First-principles data

We ran DFT (PBEsol) on Al substituting for Ga in Au2Ga2Sn (space group P63/mmc) (1 in 12) and found that its ΔE_sub is -0.28 eV.

We ran SCAN+rVV10 on Pt₂B (space group No. 194) and found that its average DOS within approximately ±0.4 eV of the Fermi level is 0.485 states/eV per atom.

When Ti2Cr2AlC3 (space group P63/mmc) is calculated with HSE06 hybrid DFT, the average DOS within approximately ±0.4 eV of the Fermi level is 0.176 states/eV per atom, the spin polarization ratio near the Fermi energy is -3.90 % and the largest single-site spin moment (m_max) is 2.361 Bohr magnetons.

We ran DFT (PBEsol) on Cs₂ThI₆ (space group No. 164) and found that its elastic modulus C13 is 4.60 GPa, its elastic modulus C33 is 15.90 GPa, its elastic modulus C44 is 1.14 GPa and its VRH Poisson's ratio is 0.347.

We ran r2SCAN+SOC on a neutral strontium vacancy (V(Sr)) (8-fold site) in Sr₅Ga₂Sn (space group No. 69) (32-atom cell, chemical potentials of the pure elements) (remark: doubtful: it includes the strain energy of another functional's geometry) and found that its formation enthalpy is 1.53 eV.

We ran rev-vdW-DF2 on the (11-20) surface of LiBeAs (space group P63mc) (3.8 Å film) and found that its ionization potential (IP) is 4.07 eV.

When Y₂RhSn (100) (space group No. 11) (11.6 Å thick) is calculated with DFT-LDA, the average DOS within approximately ±0.2 eV of the Fermi level is 0.780 states/eV per atom.

We ran WC on a neutral La vacancy (next to 2 As, 3 S and 1 Se) in La6As2SeS3 (space group C2/m) (36-atom cell) and found that its average DOS within approximately ±0.4 eV of the Fermi level is 0.390 states/eV per atom.

When a neutral O interstitial in Rb2Sc2Bi2Se (space group I4/mmm) (35-atom cell) is calculated with HISS, the average DOS within approximately ±0.4 eV of the Fermi level is 0.053 states/eV per atom.

When alpha-USi₂ (100) (7.7 Å thick) is calculated with r2SCAN+SOC, the WF is 3.83 eV. Measurements on USi2 (phase not stated) find a work function of 3 eV (thermionic emission).

When arsenic replacing sulfur (As(S)) (site 2 of 5) in Mo₃S₅Se (space group No. 156) (substituted fraction x = 1/20) is calculated with SCAN (remark: doubtful), the theoretical largest eigenvalue gap in the neighborhood of the Fermi level is 0.540 eV.

We ran HSE06+D3(BJ) on a neutral As-on-In antisite (site 5 of 5) in In5AlAs6 (space group P3m1) (36-atom cell) and found that its theoretical largest eigenvalue gap in the neighborhood of the Fermi level is 0.253 eV and its theoretical HOMO-LUMO gap is 0.253 eV.

When selenium replacing arsenic (Se(As)) in In₂Ga₅As₂Sb₅ (space group No. 44) (substituted fraction x = 1/4) is calculated with optB86b-vdW, the theoretical HOMO-LUMO gap is 0.000 eV.

We ran DFT (PBEsol) on La₂Ni₃PdAu₃ (space group No. 8) and found that its enthalpy of formation is -0.51 eV/atom.

We ran SG4 on antimony replacing gold (Sb(Au)) in Nb₃Au₂ (space group No. 139) (substituted fraction x = 1/10) and found that its ΔE_sub is 0.37 eV.

We ran LAK on Mg2OS (space group Pmmn) and found that its theoretical largest eigenvalue gap in the neighborhood of the Fermi level is 4.234 eV and its theoretical HOMO-LUMO gap is 4.234 eV.

When Y₂Ni₂Te (112̄0) (space group No. 187) (6.0 Å thick) is calculated with r2SCAN+rVV10, the theoretical E_gap is 0.00 eV.

When CaZn₂Sn₂ (space group No. 139) is calculated with OFR2, the theoretical E_gap is 0.00 eV.

When a (010)-cut slab of Sc₆Au₅Ag (approx. thickness: 7 Å, orientation: {110} (parent cubic basis), substitution: Li for outermost Au) is calculated with DFT (PBEsol), the theoretical E_gap is 0.00 eV.

We ran PET-OMat-S (machine-learned potential) on Ti₂CoZn (space group No. 123) and found that its elastic modulus C44 is 35.02 GPa, its VRH Poisson's ratio is 0.382, its polycrystalline P-wave velocity is 5.307 km/s, its polycrystalline shear wave velocity is 2.319 km/s and its θD^el is 320.8 K.

When lead replacing gold (Pb(Au)) in K₅AuO₂Te (space group No. 123) (substituted fraction x = 1/4) is calculated with HSE06 hybrid DFT, the theoretical HOMO-LUMO gap is 1.071 eV, the net magnetic moment of the simulation cell (spin only) is 1 Bohr magnetons and the largest single-site spin moment (m_max) is 0.064 Bohr magnetons.

We ran DFT (PBEsol) on Ca₂RuSi₂ (010) (space group No. 12) (8.5 Å thick) and found that its surface energy γ is 1.32 J m-2.

We ran vdW-DF3-opt1 on a (001)-cut slab of InSn₂ (about 7 Å thick, with lead in place of the outermost tin) (remark: doubtful) and found that its average DOS within approximately ±0.2 eV of the Fermi level is 0.551 states/eV per atom.

When phosphorus replacing sulfur (P(S)) (next to 3 Sn) in HfSnS₂Se₂ (space group No. 12) (substituted fraction x = 1/8) is calculated with r2SCAN+D3(BJ), the ΔE_sub is 2.35 eV.

When VCoAs (001) (space group No. 62) (13.7 Å thick) is calculated with PBEsol+DMFT, the largest lasting magnetic moment of any d shell in the paramagnetic regime is 1.348 Bohr magnetons, the largest instantaneous d-shell magnetic moment is 2.317 Bohr magnetons and the ratio of the quasiparticle effective mass to the band mass is 1.877.

We ran rVV10 on ordered MoSe₀.₅Te₁.₅ (space group No. 6) (remark: without LO-TO splitting) and found that its highest optical phonon frequency at Γ is 292 cm-1.

When the (11-20) surface of BaRh2In (space group R-3m) (11.5 Å film) is calculated with optB88-vdW, the average DOS within approximately ±0.2 eV of the Fermi level is 0.701 states/eV per atom.

When Sr2Ag2In (space group C2/c) is calculated with r2SCAN+rVV10, the theoretical E_gap is 0.00 eV.

When ScHfIr₂ (space group No. 123) is calculated with r2SCAN+SOC (remark: doubtful: it includes the strain energy of another functional's geometry), the enthalpy of formation is -1.05 eV/atom.

We ran r2SCAN meta-GGA on the (001) surface of ZrTiGe (space group I4/mmm) (14.8 Å film) and found that its avg. NN distance rNN is 2.731 Å, its z_max − z_min of the slab's atomic positions is 12.36 Å and its shortest nearest-neighbor distance is 2.695 Å.

When Ti₃Fe₂Pd (110) (space group No. 123) (6.1 Å thick) is calculated with r2SCAN+rVV10, the surface energy γ is 2.62 J m-2.

When MgZrSn (space group P4/nmm) is calculated with DFT-LDA (remark: doubtful: it includes the strain energy of another functional's geometry), the enthalpy of formation is -0.32 eV/atom.